First-principles data

Task: estimate the MACE-MPA-0 (machine-learned potential) result for orthorhombic CoRh (space group Amm2) (remark: without LO-TO splitting).
Answer: highest-frequency Γ mode without LO–TO splitting 224 cm⁻¹

Q: What does PET-OMat-S (machine-learned potential) give for monoclinic Zn2Cu5 (space group C2/m) (remark: without LO-TO splitting)?
A: The highest-frequency Γ mode without LO–TO splitting is 218 cm⁻¹.

Q: What does PET-OMat-S (machine-learned potential) give for orthorhombic AuCoFe2 (space group Pmmm) (remark: without LO-TO splitting)?
A: The highest-frequency Γ mode without LO–TO splitting is 251 cm⁻¹.

Task: estimate the MACE-MPA-0 (machine-learned potential) result for orthorhombic ordered MoAs0.5P0.5 (space group Pmn2_1) (remark: without LO-TO splitting).
Answer: highest-frequency Γ mode without LO–TO splitting 345 cm⁻¹

Task: estimate the PET-OMat-S (machine-learned potential) result for monoclinic ordered Hf0.5Ti0.5Ge0.5Si1.5 (space group C2) (remark: without LO-TO splitting).
Answer: highest-frequency Γ mode without LO–TO splitting 359 cm⁻¹

Task: estimate the MEAM (force field) result for PtCu4 (space group R-3m) (remark: without LO-TO splitting).
Answer: highest-frequency Γ mode without LO–TO splitting 210 cm⁻¹

Q: What does rigid-ion Morse (force field) give for trigonal calcium zirconium oxide (space group P3m1) (remark: without LO-TO splitting)?
A: The highest-frequency Γ mode without LO–TO splitting is 757 cm⁻¹.

Q: What does DFT (PBEsol) give for IrCuAl2 (space group P4/mmm) (remark: without LO-TO splitting)?
A: The highest-frequency Γ mode without LO–TO splitting is 398 cm⁻¹.

Q: What does PET-OMat-S (machine-learned potential) give for LaCuCoGe2 (space group I-4m2) (remark: without LO-TO splitting)?
A: The highest-frequency Γ mode without LO–TO splitting is 232 cm⁻¹.

Q: What does MACE-MPA-0 (machine-learned potential) give for tetragonal BiYNa (space group I4/mmm) (remark: without LO-TO splitting)?
A: The highest-frequency Γ mode without LO–TO splitting is 176 cm⁻¹.

Q: What does DFT (PBEsol) give for hexagonal AgLi2P (space group P6_3/mmc) (remark: without LO-TO splitting)?
A: The highest-frequency Γ mode without LO–TO splitting is 446 cm⁻¹.

Q: What does PET-OMat-S (machine-learned potential) give for Ti3HfCN3 (space group R3m) (remark: without LO-TO splitting)?
A: The highest-frequency Γ mode without LO–TO splitting is 656 cm⁻¹.

Q: What does PET-OMat-S (machine-learned potential) give for Ni2GeSi (space group Pmc21) (remark: without LO-TO splitting)?
A: The highest-frequency Γ mode without LO–TO splitting is 363 cm⁻¹.

Q: What does DFT (PBEsol) give for CoAg (space group P63/mmc) (remark: without LO-TO splitting)?
A: The highest-frequency Γ mode without LO–TO splitting is 233 cm⁻¹.

Task: estimate the DFT (PBEsol) result for hexagonal CuCo (space group P-6m2) (remark: without LO-TO splitting).
Answer: highest-frequency Γ mode without LO–TO splitting 284 cm⁻¹

Q: What does MACE-MPA-0 (machine-learned potential) give for trigonal In2Cu2AuNi (space group P3m1) (remark: without LO-TO splitting)?
A: The highest-frequency Γ mode without LO–TO splitting is 173 cm⁻¹.

Task: estimate the PET-OMat-S (machine-learned potential) result for tetragonal ZrHf2CN2 (space group I4mm) (remark: without LO-TO splitting).
Answer: highest-frequency Γ mode without LO–TO splitting 568 cm⁻¹

Q: What does PET-OMat-S (machine-learned potential) give for orthorhombic ordered CeAlGe0.5Si0.5 (space group Imm2) (remark: without LO-TO splitting)?
A: The highest-frequency Γ mode without LO–TO splitting is 430 cm⁻¹.

Task: estimate the DFT (PBE) result for rhombohedral NiFe2CrTi4 (space group R3m) (remark: without LO-TO splitting).
Answer: highest-frequency Γ mode without LO–TO splitting 280 cm⁻¹

Task: estimate the DFT (LDA) result for rhombohedral ordered PtS0.5Te0.5 (space group R3m) (remark: without LO-TO splitting).
Answer: highest-frequency Γ mode without LO–TO splitting 270 cm⁻¹

Q: What does PET-OMat-S (machine-learned potential) give for rhombohedral CuAgBr2 (space group R3m) (remark: without LO-TO splitting)?
A: The highest-frequency Γ mode without LO–TO splitting is 159 cm⁻¹.

Q: What does PET-OMAD-S (machine-learned potential) give for orthorhombic AlPt2Ti2As (space group Pmn2_1) (remark: without LO-TO splitting)?
A: The highest-frequency Γ mode without LO–TO splitting is 421 cm⁻¹.

Task: estimate the DFT (PBE) result for HfGeO4 (space group Cmmm) (remark: without LO-TO splitting).
Answer: highest-frequency Γ mode without LO–TO splitting 769 cm⁻¹

Task: estimate the MACE-MPA-0 (machine-learned potential) result for Ti2CO (space group R-3m) (remark: without LO-TO splitting).
Answer: highest-frequency Γ mode without LO–TO splitting 556 cm⁻¹

Task: estimate the PET-OMAD-S (machine-learned potential) result for orthorhombic ordered Hf0.5Zr0.5Si (space group Pmn2_1) (remark: without LO-TO splitting).
Answer: highest-frequency Γ mode without LO–TO splitting 396 cm⁻¹

Q: What does PET-OMat-S (machine-learned potential) give for hexagonal VTl2CS (space group P-6m2) (remark: without LO-TO splitting)?
A: The highest-frequency Γ mode without LO–TO splitting is 479 cm⁻¹.

Task: estimate the MACE-MPA-0 (machine-learned potential) result for PtNiGeSi (space group P21/m) (remark: without LO-TO splitting).
Answer: highest-frequency Γ mode without LO–TO splitting 327 cm⁻¹

Q: What does MEAM (force field) give for trigonal Fe2Mn (space group P-3m1) (remark: without LO-TO splitting)?
A: The highest-frequency Γ mode without LO–TO splitting is 256 cm⁻¹.

Task: estimate the DFT (PBE) result for hexagonal Sn2CuAu (space group P-6m2) (remark: without LO-TO splitting).
Answer: highest-frequency Γ mode without LO–TO splitting 213 cm⁻¹

Task: estimate the PET-MAD-S 1.6 (machine-learned potential) result for monoclinic TaTiGe2Si2 (space group C2) (remark: without LO-TO splitting).
Answer: highest-frequency Γ mode without LO–TO splitting 362 cm⁻¹

Q: What does MACE-MPA-0 (machine-learned potential) give for Nb3Mo4 (space group C2/m) (remark: without LO-TO splitting)?
A: The highest-frequency Γ mode without LO–TO splitting is 242 cm⁻¹.

Q: What does SevenNet-l3i5 (machine-learned potential) give for tetragonal Al3CuNiPt (space group P4mm) (remark: without LO-TO splitting)?
A: The highest-frequency Γ mode without LO–TO splitting is 362 cm⁻¹.